| Formula | Space group | Case | Theory | Remark | Result |
|---|---|---|---|---|---|
| rhombohedral PtNi2Si4 | R-3m | - | r2SCAN+rVV10 | - | electronic density of states near the Fermi level (within about 0.2 eV) 0.255 states/eV per atom |
| tetragonal LaTiPt2Zn | I-4m2 | biaxially strained by +1.5% in the (100) plane | r²SCAN | - | electronic density of states near the Fermi level (within about 0.2 eV) 0.960 states/eV per atom; E(ε) − E(0) 1.398 meV/atom; mean in-plane stress (negative in compression) 0.984 GPa |
| orthorhombic Ir2RhAl3 | Cmmm | biaxially strained by -1% in the (001) plane | r²SCAN | doubtful: the average over energy may be far from the value at the Fermi level itself, and can even change the other way | electronic density of states near the Fermi level (within about 0.2 eV) 0.264 states/eV per atom |
| WC-type tantalum(III) nitride | - | biaxially strained by +0.75% in the (10-10) plane | MS-B86bl | - | electronic density of states near the Fermi level (within about 0.2 eV) 0.031 states/eV per atom; E(ε) − E(0) 3.139 meV/atom; mean in-plane stress (negative in compression) 5.768 GPa |
| Sc3S2 | R-3m | +4.5% shear strain between [11-20] and [0001] | r2SCAN+rVV10 | - | electronic density of states near the Fermi level (within about 0.2 eV) 0.855 states/eV per atom |
| TaZn3 | P-6m2 | on the lattice of TaAu3 | rMS-RPBEl | - | electronic density of states near the Fermi level (within about 0.2 eV) 0.544 states/eV per atom; mean Fermi velocity ⟨vF⟩ 5.079 10⁵ m/s |
| NiCuAl2 | P4/mmm | - | BEEF-vdW | - | electronic density of states near the Fermi level (within about 0.2 eV) 0.243 states/eV per atom; mean Fermi velocity ⟨vF⟩ 9.115 10⁵ m/s; shear modulus (VRH average) 60.53 GPa; polycrystalline Young's modulus (Hill) 158.2 GPa; elastic stiffness c11 250.9 GPa; elastic stiffness c12 38.31 GPa |
| LuRhAu2 | P4/mmm | on the lattice of ScRhAu2 | r²SCAN | - | electronic density of states near the Fermi level (within about 0.2 eV) 0.133 states/eV per atom |
| rhombohedral La2TiTe | R-3m | constrained to the La2IrTe lattice | r²SCAN | - | electronic density of states near the Fermi level (within about 0.2 eV) 0.805 states/eV per atom; mean Fermi velocity ⟨vF⟩ 2.567 10⁵ m/s; spin polarization near the Fermi level 4.83 %; highest spin magnetic moment among all atomic sites 1.515 Bohr magnetons |
| monoclinic InZn4Al2 | C2/m | - | optPBE-vdW | - | electronic density of states near the Fermi level (within about 0.2 eV) 0.330 states/eV per atom |
| La3SnO | Imm2 | - | r²SCAN | - | electronic density of states near the Fermi level (within about 0.2 eV) 0.797 states/eV per atom |
| tetragonal Ti2Pd3Ag | P4mm | constrained to the Hf2Pd3Ag lattice | rev-vdW-DF2 | - | electronic density of states near the Fermi level (within about 0.2 eV) 0.512 states/eV per atom |
| rhombohedral La2Rh3Pt | R-3m | - | GGA-PBEsol | - | electronic density of states near the Fermi level (within about 0.2 eV) 0.570 states/eV per atom; shear modulus (VRH average) 55.75 GPa; polycrystalline Young's modulus (Hill) 149.7 GPa; elastic stiffness c11 240.0 GPa; elastic stiffness c12 118.7 GPa; elastic stiffness c13 111.5 GPa |
| cubic Ru2Si | Fm-3m | - | rev-vdW-DF2 | - | electronic density of states near the Fermi level (within about 0.2 eV) 1.132 states/eV per atom; mean Fermi velocity ⟨vF⟩ 4.897 10⁵ m/s |
| orthorhombic Zr2VB4 | Immm | constrained to the Ta2VB4 lattice | HSEsol | - | electronic density of states near the Fermi level (within about 0.2 eV) 0.279 states/eV per atom |
| Fe4Al3 | I4/mmm | - | MS-PBEl | - | electronic density of states near the Fermi level (within about 0.2 eV) 0.417 states/eV per atom; spin polarization near the Fermi level 8.84 %; highest spin magnetic moment among all atomic sites 2.483 Bohr magnetons |
| orthorhombic BaCaGeBi | Pmmm | - | r²SCAN | - | electronic density of states near the Fermi level (within about 0.2 eV) 0.467 states/eV per atom; mean Fermi velocity ⟨vF⟩ 7.825 10⁵ m/s |
| orthorhombic Sr2MgAu | Amm2 | - | WC | - | electronic density of states near the Fermi level (within about 0.2 eV) 0.623 states/eV per atom; mean Fermi velocity ⟨vF⟩ 4.387 10⁵ m/s |
| L12 AlCu3 | - | at 3 GPa | SCAN | - | electronic density of states near the Fermi level (within about 0.2 eV) 0.283 states/eV per atom; mean Fermi velocity ⟨vF⟩ 11.24 10⁵ m/s |
| tetragonal Ta2Se | P4/nmm | - | revTPSS | - | electronic density of states near the Fermi level (within about 0.2 eV) 0.664 states/eV per atom |
| cubic Ta2WRu | Fm-3m | - | AM05 | - | electronic density of states near the Fermi level (within about 0.2 eV) 0.409 states/eV per atom; mean Fermi velocity ⟨vF⟩ 3.794 10⁵ m/s |
| δ′-niobium(III) nitride | P63/mmc | uniaxial strain ∥ [0001]: -0.8% | HSE12 | - | electronic density of states near the Fermi level (within about 0.2 eV) 0.113 states/eV per atom; E(ε) − E(0) 1.463 meV/atom; uniaxial stress (tension positive) -5.500 GPa |
| orthorhombic YMgAl | Imma | - | AM05 | - | electronic density of states near the Fermi level (within about 0.2 eV) 0.820 states/eV per atom |
| CaAu2 | Imma | on the lattice of CaZn2 | r2SCAN+D3(BJ) | - | electronic density of states near the Fermi level (within about 0.2 eV) 0.326 states/eV per atom |
| trigonal Cu2NiO2 | P-3m1 | - | PBEsol+U+SOC | - | electronic density of states near the Fermi level (within about 0.2 eV) 0.332 states/eV per atom; highest spin magnetic moment among all atomic sites 1.652 Bohr magnetons; magnitude of the largest atomic orbital magnetic moment 0.159 Bohr magnetons |
| tetragonal MoPtAl2 | P4/mmm | - | HSE | - | electronic density of states near the Fermi level (within about 0.2 eV) 0.433 states/eV per atom; mean Fermi velocity ⟨vF⟩ 3.242 10⁵ m/s |
| orthorhombic HfTiSi2 | Pmn21 | - | rMS-RPBEl | - | electronic density of states near the Fermi level (within about 0.2 eV) 0.257 states/eV per atom |
| Y4AgCd | P4/mmm | - | HSE | - | electronic density of states near the Fermi level (within about 0.2 eV) 1.186 states/eV per atom |
| HfZrSe3Te | P3m1 | -1% biaxial strain in the (0001) plane | HSE | - | electronic density of states near the Fermi level (within about 0.2 eV) 0.101 states/eV per atom |
| LaSc2In3 | P4/mmm | - | r²SCAN | - | electronic density of states near the Fermi level (within about 0.2 eV) 0.592 states/eV per atom |
| Sc2Zr2CoNiZn2 | I4mm | at 4 GPa | WC | doubtful: the average over energy may be far from the value at the Fermi level itself, and can even change the other way | electronic density of states near the Fermi level (within about 0.2 eV) 0.825 states/eV per atom |
| orthorhombic Rh5Pt | Cmmm | - | GGA-PBEsol | - | electronic density of states near the Fermi level (within about 0.2 eV) 1.415 states/eV per atom; shear modulus (VRH average) 163.7 GPa; polycrystalline Young's modulus (Hill) 414.5 GPa; Poisson's ratio (Voigt–Reuss–Hill average) 0.266; polycrystalline longitudinal sound velocity 5.996 km/s; transverse acoustic velocity vT in polycrystalline form 3.385 km/s |